| Formula | Symmetry | Functional | Magnetic moment [μB/atom] |
|---|---|---|---|
| Be$_3$ScAs$_3$ | P6$_3$/mmc | r2SCAN+rVV10 | 0.00 |
| Zn$_2$Li$_5$Si | P$\bar{6}$m2 | DFT (PBE) | 0.00 |
| SnY$_3$ | P6$_3$/mmc | DFT (PBE) | 0.30 |
| Sn$_2$KI$_5$ | I4/mcm | r2SCAN+rVV10 | 0.00 |
| CrHF$_2$ | C2/c | r2SCAN+U | 0.00 |
| GdRu3B2 | P6/mmm | DFT (r2SCAN) | 1.08 |
| LiCaAlO$_6$H$_6$ | P1 | r2SCAN+rVV10 | 0.00 |
| ordered In$_{0.5}$Al$_{0.5}$N | Pmc2$_1$ | r2SCAN+rVV10 | 0.00 |
| NiMnFe2O6 | R3 | DFT (PBE) | 0.50 |
| NaRhTe2 | R-3m | DFT (r2SCAN) | 0.00 |
| C54 titanium digermanide | Fddd | DFT (r2SCAN) | 0.00 |
| ZnCdMg$_3$Te$_5$ | R3m | DFT (r2SCAN) | 0.00 |
| UScS$_3$ | Cmcm | DFT (PBE) | 0.00 |
| YSrLiF$_6$ | P3 | DFT (r2SCAN) | 0.00 |
| (NH4)2B4O7·2H2O | Fdd2 | r2SCAN+rVV10 | 0.00 |
| IrBa$_2$H$_5$ | P4/nmm | DFT (r2SCAN) | 0.00 |
| ordered Ba$_{0.5}$Sr$_{0.5}$MnP$_2$ | Amm2 | DFT (r2SCAN) | 0.00 |
| pyrite-type platinum dioxide | - | r2SCAN+rVV10 | 0.00 |
| Ni$_3$CeB$_2$ | P6/mmm | DFT (r2SCAN) | 0.21 |
| CdBiO$_2$Br | P2$_1$/m | DFT (r2SCAN) | 0.00 |
| lead bismuth oxybromide (PbBiO$_2$Br) | Cmcm | DFT (r2SCAN) | 0.00 |
| Ta$_2$PdSe$_6$ | C2/m | DFT (PBE) | 0.00 |
| Ti$_2$Al$_3$NaO$_9$ | P$\bar{3}$ | DFT (r2SCAN) | 0.00 |
| TaAg$_2$NaTe$_4$ | P$\bar{4}$2m | DFT (r2SCAN) | 0.00 |